Simulation summary

the second transition state in the aqueous cleavage of the B-O bond of B(OH)2-OSi(OH)3 (a cluster model of borosilicate glass) by H3PO4 (6 further explicit waters, etchant at 1 mol/L, associative path; at this point: B-O breaks and H transfer) was studied in B3LYP-D4/C-PCM, where its B–O distance to the leaving group equals 1.999 Å and its absolute value of the imaginary frequency equals 183 cm-1.
Within RPBE on r2SCAN+rVV10 geometries, an MFM capacitor at V = 0 (film: Pca21 Hf0.5Zr0.5O2 (111), both electrodes: Ru (0001)) (6 cation planes thick, ordered alloy, hcp Ru strained to fit the film, abrupt single-domain model, polarization counted from cubic fluorite, with Mo in place of all the outermost cations and 1 O added for each outermost cation at its top interface, polarized away from the top interface) (remark: the same calculation in HSE06 missed its lab check) is found to have an electron Schottky barrier height with polarization pointing away from the interface of 2.27 eV, an n-type SBH (polarization into the interface) of 1.89 eV, a hole injection barrier at the electrode from which the polarization points away of 1.88 eV and a p-type Schottky barrier with polarisation pointing towards the interface of 2.26 eV.
An O atom (neighbours Ga at 1.82 Å (which has 5 O), Ga at 1.89 Å (5 O), Ga at 1.92 Å (5 O)) in a-InGaO (In:Ga = 1:5) (sample 7, generated by quenching, no defect introduced) was studied in r2SCAN ΔSCF (remark: not checked against measurements; a learned potential made the glass), where its O 1s core-level binding energy shift relative to the O average in the defect-free film equals -0.39 eV.
the gas-phase dissociative ionization e⁻ + Sc(OH)(OEt)2 → Sc(OEt)2 + OH⁺ + 2 e⁻ was studied in B2GP-PLYP-D3(BJ)//ωB97X-D3(BJ) (remark: not checked against measurements), where its 0 K thermochemical threshold energy equals 18.34 eV.
the reaction Ru(C6H6)(chd)* → Ru(chd)* + C6H6* on Ru(10-15) precovered with 11.8 H per nm² (1.69 nm² cell, chd: 1,3-cyclohexadiene) was studied in RPBE//rev-vdW-DF2, where its transition-state level on the energy profile, with the gas-phase reactant as zero equals 0.68 eV.
Within r2SCAN molecular dynamics, one impact of a neutral 50 eV Ar atom on hydroxylated monoclinic HfO2(-111), with 2.3 terminal OH, 2.3 bridging OH and 2.3 H2O per nm² (incident along the normal, aimed at a point 0.1 Å from the highest Hf atom, on a line that passes 1.78 Å from O 1.0 Å below the top and 0.10 Å from Hf 2.1 Å below the top, slab at 0 K) (remark: the pseudopotentials make the closest collision's repulsion too high; the total energy wasn't well conserved; one trajectory, not a mean) is found to have a max. recoil energy (target O atoms) of 5.21 eV, a max. recoil energy (target Hf atoms) of 24.59 eV and a max. recoil energy (target H atoms) of 0.50 eV.
As on Al's site at the Al core of the 90° Shockley partial in AlAs (F-43m) (Burgers vector 1/6⟨112⟩, line along ⟨110⟩, glide plane (111), core structure: glide set, with the double-period reconstruction, one defect per 16.1 Å of line) was studied in HSE06 on r2SCAN geometries (remark: the same calculation in r2SCAN missed its lab check in Si), where its binding energy to the dislocation in charge state 0 (positive = attractive) equals 1.54 eV.
An F atom (in C4F5; bonded to C, and to Mg of the surface; one of 2 alike) of reacted hexafluorobutadiene (split into C4F5 (on Mg and O) and F (on Mg)) on clean MgO(100) (areal coverage of 0.71 per square nanometer) was studied in PBEsol ΔSCF on r2SCAN+rVV10 geometries (remark: its lab check passed, but had no case like this; other products may be lower), where its F 1s BE (vs. E_vac of the adsorbate-free surface, one-point calibration to experiment) equals 691.42 eV.
The reaction P=O + H2 → P(H)-OH of one molecule with one P=O bond in BPSG with an atomic ratio B:P:Si = 3:2:14 (modeled as Si28B6P4O75) (at one 1.45 Å bond picked for a low product, with the attacked P bonded to 4 O, and the double bond's O to 1 P, with the molecule beside it, before it reacts) was studied in r2SCAN+rVV10 (remark: the glass is a bond-switching model), where its QTAIM charge of the attacked P center equals 3.74 e, its Bader charge on the O atom of the double bond equals -1.45 e, its q_Bader(attacking H of the molecule) equals -0.01 e and its partial charge (Bader) on the transferred H equals 0.01 e.
Within optB88-vdW on rev-vdW-DF2 geometries, an ordered monolayer of the carboxylic acid C12H25NO2 (R-COOH → RCOO* + ½ H2, R = 11-aminoundecyl) on clean Au(111) (remark: this kind of calculation missed its lab check; without the herringbone reconstruction) is found to have a coverage Γ of lowest E per molecule (tested at 3.92, 4.58 and 5.49) of 5.49 molecules/nm².
Within r2SCAN ΔSCF on HSE06 geometries, an O atom (bonded to 2 Si at 1.64 to 1.65 Å with an angle of 141°; 2.0 Å from the defect's centre; at the Si/SiO2 interface at the channel's lower face) at a Si dangling bond (backed by two Si and one O) with added F (charge 0; 0.2 Å into the amorphous SiO2 from the Si/SiO2 interface at the channel's lower face) in a stack of La-incorporated HfO2/SiO2 on Si(001) (remark: atoms' shifts narrowly missed their lab check; one small model of the interface) is found to have an O 1s CLS vs. the average BE in the interior of the defect-free a-SiO2 layer atop the channel of -1.07 eV.
The complex formed by interstitial H and an In dopant on a Cd site in zinc-blende cadmium(II) telluride (F-43m, no. 216) (charge 0, C3v symmetry, local vibrational mode: the 2nd highest of 3, a bend or wag of H across its bond to In, 2-fold degenerate) was studied in RPBE at r2SCAN's lattice, where its vibrational wavenumber in the harmonic approximation using a cell with 64 sites and a single k point equals 534 cm-1.
Within PBEsol on r2SCAN geometries, an extra Bi atom in amorphous MoN (relaxed from the largest voids, mean over sites) (remark: the same calculation in r2SCAN missed its lab check; a learned potential made the glass; the glass settled further at some sites; single hops understate the barrier to diffusion) is found to have a migration barrier of the lowest-energy single hop, relative to its starting site of 2.02 eV and a solution energy at the easiest hop's saddle against bulk Bi of 3.70 eV.
The etch step F2(g) → F (on 1 O) + F (on 1 W) (F2 breaking its F-F bond) on bare monoclinic WO3(001) (1.08 nm² cell) was studied in RPBE//r2SCAN+rVV10 (remark: not checked against measurements; a lower path may exist), where its intrinsic barrier from the adsorbed state equals 0.25 eV, its transition state energy with respect to the separated reactants equals 0.44 eV, its Eb,rev equals 0.90 eV and its overall activation energy, taken as the largest climb from any state to a later one equals 0.44 eV.
Within GGA-PBEsol, a B dopant on a Ga site in α-gallia (R-3c, no. 167) (charge state +4, B relaxed off-center) (remark: rough, as an atom is too loosely held to be harmonic) is found to have a radial force constant for the 6th shortest B–O contact (counting O atoms neighbouring B or its unrelaxed site) of 1.9 eV/Å².
Within r2SCAN+rVV10, the band of the bend of OH bonded to Al and Hf (the higher in wavenumber of 2 such; one mode per cell) at the reacting site after the step O-H* + Hf(NMe2)4 → O-Hf(NMe2)3* + HNMe2 on OH/H-terminated AlN(10-10) (one OH on each surface Al, one H on each surface N) (0.9 nm² surface cell) (remark: noisy force constants; the product may have lower forms) is found to have a harmonic wavenumber of 1043 cm-1.
antipolar orthorhombic (Pbca) Hf0.5Zr0.5O2 with Eu on 12.5% of the cation sites and compensating vacancies on 3.12% of the O sites (stress-free, one quasi-random Hf14Zr14Eu4O62 cell) was studied in r2SCAN+rVV10, where its effective coordination number of oxygen equals 3.3 and its average bond length lav of O equals 2.147 Å.
An O atom (bonded to 3 In; 3.06 Å from the defect) at an O vacancy holding one H (charge +1; as H on metal; the missing O was bonded to 3 In and 1 Ga; nearest metals In at 2.1 Å, Ga at 2.2 Å, In at 2.2 Å, In at 2.5 Å and In at 3.4 Å) in amorphous In-Ga oxide (In:Ga = 3:1) was studied in r2SCAN meta-GGA (remark: such values missed their lab check; a learned potential made the glass), where its C_Q(¹⁷O) equals 4.68 MHz and its quadrupole asymmetry parameter η equals 0.71.
Within HSE06 on r2SCAN geometries, a Zn atom (bonded to 4 O; to 5 O without the defect; 3.23 Å from the defect) at interstitial H (charge -1; as a hydroxyl; nearest metals Zn at 2.4 Å, Zn at 2.7 Å, Zn at 2.7 Å, In at 2.8 Å and In at 2.9 Å) in amorphous In-Zn oxide (In:Zn = 2:1) (remark: such values missed their lab check; a learned potential made the glass; it may ionize in a larger cell; metals trap two of the electrons, and in HSE06 such forms are almost never as stable as charge +1; includes a lasting rearrangement of the glass) is found to have a ⁶⁷Zn NQCC (C_Q) of -17.2 MHz.
Within ωB97X-D3(BJ), the gas-phase oxidative addition MoHCp(CO)2 + Si2H6 → MoH(SiH3)2Cp(CO)2 is found to have an entropy change of the reaction at 298 K and 1 bar of -176.1 J/(mol K) and a change in zero-point energy on reaction of 10.7 kJ mol⁻¹.
Within rev-vdW-DF2//r2SCAN+rVV10, the etch step (*Ge)(*GeH)GeCl2 + HCl(g) → (*Ge)GeCl3 + *GeH2 (HCl breaking the Ge-Ge chain bond; once the site has reacted with 1 HCl) on Ge(110), with one H on each top Ge atom (1.36 nm² cell) (remark: not checked against measurements) is found to have an energy change on adsorption of the intact reactant (negative if bound) of -0.30 eV and a relative energy of the product at the best site found (separated reactants as zero) of 0.66 eV.
N on 1L 1T-ZrS2 (one adsorbed atom) was studied in r2SCAN+rVV10 (remark: not checked against measurements; one such structure, met by chance), where its adsorption energy from the free atom, once it has entered or rearranged the surface equals -3.221 eV.
Within DD-r2SCAN, the complex formed by interstitial N and a S dopant on a C site in 4H-carborundum (P63mc, no. 186) (at the h site of C, total magnetic moment 1 μ_B for q = 0 and 0 μ_B for q = -1, metastable configuration for q = -1) (remark: one charge is never the lowest (negative U); such values missed their lab check) is found to have an emission linewidth at 0 K for hole capture by the -1 charge state of 0.47 eV.
Within harmonic transition-state theory on RPBE//rev-vdW-DF2, the reaction Cu(P(CH3)3)(acac)* → Cu(CH3C(O)CHC(CH2)O)(P(CH3)3)* + H* on Al-terminated θ-CuAl2(001) precovered with 2.7 CH3CH(CH2)CH3 per nm² (1.83 nm² cell, acac: acetylacetonate) (remark: the surface itself rearranges; a bond is so stretched that an adsorbate may be little more than its pieces; the layer rearranges into a higher form than its reference, and a lower one may exist; an adsorbed state may be short-lived; it may split as it lands; the search may have missed a lower arrangement of the layer; may be too fast, as any rise to the separated fragments isn't counted) is found to have a log₁₀ of the forward rate constant kf (s⁻¹) at 200 °C of -4.5, a log₁₀ of the forward rate constant kf (s⁻¹) at 300 °C of -1.4 and a log₁₀ of the forward rate constant kf (s⁻¹) at 400 °C of 0.8.